According to DFT (r2SCAN), the (010) surface of Sc3Ge2S (Immm) has a work function of 4.40 eV.

According to the Bethe-Salpeter equation (on r2SCAN's bands), Ba₉Nb₂O(CN₂)N₈ (P1̄) has an Eb^BSE (lowest singlet exciton) of 0.389 eV, a singlet–triplet energy gap ΔEST of 93.7 meV and an energy of the first non-dark singlet exciton relative to the lowest singlet of 8 meV.

According to DFT (r2SCAN), Sc₃Te₂S₂ (C2/m) has a heat of formation of -1.80 eV/atom.

At the DFT (r2SCAN) level, GaSiO3 (P1) (remark: the crystal is unstable) shows an energy liberated by reaction with solid H2O of 0.78 eV per molecule.

According to r2SCAN+rVV10, K₂CdGeTe₄ (I4̄2m) has a net spin moment of 0.00 Bohr magnetons per atom.

According to DFT (r2SCAN), LaAg₁₀Zn₂ (C2/m) has an atomic volume of 18.5 Å3/atom.

According to Boltzmann equation in the hybrid HSE06, with Mg's mass set to 72, Cs₂Mg₃Te₄ (Ibam) (temperature: 300, mass of: Mg, mass: 72.0) has a wave-like tunneling fraction of κL at 300 K from the HSE06 Boltzmann transport equation with one element's atomic mass altered of 18.52 %, a HSE06-BTE ratio of four-phonon to total scattering for heat-conducting modes at T = 300 K, with the mass of one atomic species altered of 20.5 %, a MFP above which phonons carry half of the heat at 300 K (HSE06 Boltzmann transport, mass of one element altered) of 6.6 nm, an a-axis lattice thermal conductivity at 300 K (BTE, HSE06, atomic mass of one element modified) of 0.64 W/m·K, a κph,b (300 K, HSE06 BTE, modified mass for one atomic species) of 0.54 W/m·K and a c-axis κL at 300 K (HSE06, phonon BTE, one element's mass modified) of 0.33 W/m·K.

At the Boltzmann equation in r2SCAN+rVV10 level, Cd4TeS3 (Pmn21) shows an off-diagonal share of the lattice thermal conductivity at 300 K from r2SCAN Boltzmann transport of 2.86 %, a lattice thermal conductivity anisotropy ratio κ_max/κ_min at 300 K (BTE, r2SCAN) of 1.21, a lattice thermal conductivity along the least conductive direction at 300 K (BTE, r2SCAN) of 3.49 W/m·K, a mean relative phonon linewidth at 300 K (BTE, r2SCAN) of 1.44 % and a mean κ_lat at T = 300 K obtained by solving the phonon Boltzmann equation with r2SCAN force constants of 3.81 W/m·K.